Simulation summary

Q: What does r2SCAN give for ZrPdSi in Pnma, orthorhombic (+1.5% equibiaxial strain in (001))?
A: The volume is 17 Å³ per atom.

Q: What does optPBE-vdW give for In3Al2BP6 in P3m1, trigonal?
A: The volume is 22 Å³ per atom.

Q: What does PBEsol+D3(BJ) give for ordered LiMg0.5Cd0.5Bi in P-4m2, tetragonal?
A: The volume is 25 Å³ per atom.

Q: What does HSE06 give for Al5P2AsSb2 in R3m (R3m order with 14% unlike pairs)?
A: The volume is 24 Å³ per atom.

Q: What does r2SCAN give for Ti6P2O in C2/m, monoclinic?
A: The volume is 14 Å³ per atom.

Task: estimate the r2SCAN+rVV10 result for SiMnSe4 in C2/m, monoclinic (-0.5% equibiaxial strain in (100)).
Answer: volume 21 Å³ per atom

Q: What does r2SCAN give for Pt3Tl7 in Im-3m?
A: The volume is 24 Å³ per atom.

Q: What does PBEsol give for Co4ZnGa3 in R-3m, rhombohedral?
A: The volume is 11 Å³ per atom.

Task: estimate the PBEsol result for VW3O8 in Pmmm.
Answer: volume 11 Å³ per atom

Q: What does r2SCAN give for MoCoFe2 in P4/mmm, tetragonal (remark: doubtful)?
A: The volume is 12 Å³ per atom.

Q: What does r2SCAN+SOC give for WPd3Cu2 in P4/mmm, tetragonal (+2% equibiaxial strain in (001))?
A: The volume is 14 Å³ per atom.

Q: What does rev-vdW-DF2 give for PdSeBr in C2/m, monoclinic?
A: The volume is 24 Å³ per atom.